## the reaction RhCl(CO)2* → Rh(CO)2* + Cl* on Si-terminated MnP-type RhSi(011) (axes b < a < c) precovered with 3.8 N(CH3)2 per nm², 1.58 nm² cell
rev-vdW-DF2 results
remark: the saddle has no imaginary mode on a rigid slab
Rh-Cl distance in the transition state (breaking bond): 2.81 Å
net Bader charge on the adsorbate in the transition state: -1.13 e
zero-point correction to the forward barrier: -0.01 eV